Calculated properties

- Ta-W-Mn compound Ta3WMn2 (P4/mmm): DFT-LDA (remark: doubtful: it includes the strain energy of another functional's geometry) enthalpy of formation -0.14 eV/atom
- Ba-Pt-Pd-Au compound Ba6Pt2PdAu (R3), v_Ba× center (site 2 of 2), 30-atom cell, from the pure elements: DFT (PBEsol) ΔE_f 2.28 eV
- Zn4SSeTe2 (I-4), Sb_Se center, 1 in 4: r2SCAN meta-GGA length of lattice vector a 5.809 Å, c lattice constant 11.82 Å, avg. dopant–NN distance (4 neighbors) 2.589 Å, relative variation of the volume per atom 1.304 %
- NbVMo2B4 (niobium vanadium molybdenum boride) (Amm2): r²SCAN+SOC near-Fermi-level density of states (DOS, window half-width ≈ 0.2 eV) 0.422 states/eV per atom
- CaMgTe2O8 (P-3m1): vdW-DF3-opt1 (remark: doubtful) direction-averaged hole mass m_h (harmonic mean) 6.407 m₀
- CaFeO2Cl (C2/m), (100) facet, 18.7 Å film: r2SCAN meta-GGA (remark: not the ground state) largest atomic spin magnetic moment 3.940 Bohr magnetons
- Sc2VFeO6 (P21/c): MACE-MPA-0 (machine-learned potential) Voigt–Reuss–Hill shear modulus 60.82 GPa, E_Hill 161.1 GPa, Γ-point frequency of the computational cell's topmost phonon branch 525.9 cm^-1, mixing enthalpy with respect to Pnma ScVO3 and Pnma ScFeO3 -13.89 meV per atom, ν_VRH 0.325, polycrystalline longitudinal sound velocity 7.210 km/s
- Ti3MoN2 (C2/m): PET-MAD-S 1.6 (machine-learned potential) (remark: without LO-TO splitting) highest-frequency Γ mode without LO–TO splitting 635 cm^-1
- Sr2OPo (P4/nmm): DFT (PBEsol) K_0 44 GPa
- Mg2AgGeTe4 (I-42m), neutral Ge vacancy, 32-atom cell: r2SCAN meta-GGA average outward movement of the atoms coordinating the defect site -0.265 Å, max. displacement of host atoms 1.276 Å
- Rb2Cu2TiTe4 (rubidium copper titanium telluride) (C222), Cd_Cu center (site 2 of 2), 1 in 8: DFT (PBEsol) (remark: doubtful: the moment doesn't fit the electron count, so bands are partly filled on this k-mesh) computed max. energy gap near E_F 0.812 eV, computed highest occupied to lowest unoccupied eigenvalue gap 0.000 eV
- Ti-Ta-Al compound Ti4TaAl5 (P4/mmm), (110) facet, 5.9 Å film: DFT (PBEsol) surface energy per unit area 1.95 J m-2
- Mo3VSe7Te (Cm), I substituting for Se (site 3 of 5), 1 in 28: r²SCAN+D3(BJ) near-Fermi-level density of states (DOS, window half-width ≈ 0.4 eV) 0.373 states/eV per atom
- Ca2CrPO7 (Cm), v_O× center (site 1 of 5), 33-atom cell: HISS (remark: doubtful) computed max. energy gap near E_F 1.154 eV
- Sc-Ir-Zn compound Sc5IrZn4 (P4/mmm): HSE06 hybrid DFT (remark: doubtful: it includes the strain energy of another functional's geometry) enthalpy of formation -0.57 eV/atom
- GeSi2 (P2/m), B_Si center (next to 4 Si), 3.12% B: r2SCAN meta-GGA computed max. energy gap near E_F 0.677 eV, computed highest occupied to lowest unoccupied eigenvalue gap 0.000 eV
- Ta-Ni compound TaNi8 (I4/mmm), Au_Ni center (next to 11 Ni and 1 Ta), 1 in 24: DFT (PBEsol) near-Fermi-level density of states (DOS, window half-width ≈ 0.4 eV) 1.291 states/eV per atom, spin polarization near the Fermi level -3.59 %, cell spin magnetic moment 0.728 Bohr magnetons, largest atomic spin magnetic moment 0.055 Bohr magnetons
- Zr5NbC6 (zirconium niobium carbide) (C2/m): r²SCAN+SOC (remark: doubtful: it includes the strain energy of another functional's geometry) enthalpy of formation -1.02 eV/atom
- Mn-Al compound MnAl5 (P21/m), Al_i× center, 36-atom cell: AM05 near-Fermi-level density of states (DOS, window half-width ≈ 0.4 eV) 0.504 states/eV per atom
- chalcopyrite ZnGeAs2 (I-42d), Se_Zn center, 1 in 16: HSE06 hybrid DFT (remark: doubtful: it includes the strain energy of another functional's geometry) ΔE_sub 2.87 eV
- W-Pt-Ni compound WPt3Ni (C2/c), (001) facet, 8.8 Å film: HSE06 hybrid DFT electron work function 5.39 eV
- Sr-Al-Ga compound SrAl4Ga2 (Pmm2): r2SCAN meta-GGA cell volume per atom 21.3 Å^3/atom
- Ni-Cu compound Ni5Cu4 (I4/mmm): DFT (PBEsol) C13 172.3 GPa, C33 248.5 GPa, C44 122.9 GPa, ν_VRH 0.324, polycrystalline longitudinal sound velocity 5.717 km/s, polycrystalline shear wave velocity 2.917 km/s
- Mg-Co-Sn compound MgCo4Sn6 (I-42m), (001) facet, 14.0 Å film: DFT-LDA (remark: doubtful: it includes the strain energy of another functional's geometry) surface energy per unit area 1.43 J m-2